Calculated properties

ordered SrCd$_2$Al$_{0.5}$In$_{0.5}$Si (space group C2), at 0.5 GPa by LDA -> density of states within about 0.2 eV of the Fermi level 0.232 states/eV per atom